Calculated properties

Formula  Symmetry  Case  Functional  Remark  Surface energy [J/m²]
Zr₂Ti₂C₃  C2/m  (001) surface plane, 15.8 Å thick film  HSEsol  doubtful: it includes the strain energy of another functional's geometry  2.34
RbTlI₂  R3̄m  (101̄0) surface plane, 4.3 Å thick film  SevenNet-l3i5 (machine-learned potential)  -  0.11
ordered In₀.₈Ga₀.₂P₀.₂Sb₀.₈  Cm  (010) surface plane, 8.9 Å thick film  PET-OMat-S+D3(BJ) (machine-learned potential)  -  0.58
CaTi₂WO₈  C2/m  (100) surface plane, 7.0 Å thick film  DFT (PBEsol)  -  0.36
Ba₂InTe₄  P2₁/m  (100) surface plane, 7.8 Å thick film  DFT (PBEsol)  -  0.37
Ba₂MgAu  R3m  (112̄0) surface plane, 4.7 Å thick film  SCAN+rVV10  doubtful: it includes the strain energy of another functional's geometry  0.44
Y2PtTe  R-3m  (11-20) surface, 6.1 Å film  r2SCAN+D3(BJ)  -  1.19
BaGa₄  I4/mmm  (100) surface plane, 11.3 Å thick film  r2SCAN meta-GGA  -  0.76
B2 HfRu  -  (110) surface plane, 9.1 Å thick film  SevenNet-l3i5 (machine-learned potential)  -  1.68
InGa3P2As2  Cm  (010) surface, 8.0 Å film  PET-OMAD-S (machine-learned potential)  -  0.69
ordered CdS₀.₈Se₀.₂  R3̄m  (112̄0) surface plane, 7.7 Å thick film  TM  doubtful: it includes the strain energy of another functional's geometry  0.74
K4AgCl5  I4  (110) surface, 13.5 Å film  DFT-LDA  doubtful: it includes the strain energy of another functional's geometry  0.27